{"compound": "(101)-oriented alpha-cristobalite SiO2 with a silanol number of 4.9 OH/nm2 (all single silanols)", "system": "reaction La-O-H* + AlMe3 → La-O-AlMe2* + CH4 (next cycle's ligand exchange; following O-H* + LaCp3 → O-La(C5H5)2* + CpH and then O-La(C5H5)2* + H2O → O-La(C5H5)(OH)* + CpH and then O-La(C5H5)(OH)* + H2O → O-La(OH)2* + CpH; the grafted La is bonded to two O and two OH of the surface), 1.63 nm² supercell", "method": "r²SCAN+rVV10", "remark": "the starting surface has a lower form", "highest occupied level of the slab (before the step, relative to vacuum) [eV]": -7.07, "lowest unoccupied level of the slab (before the step, relative to vacuum) [eV]": -1.37, "change in the cell's outward dipole (at the transition state, from the surface before the step) [e Å]": 0.01}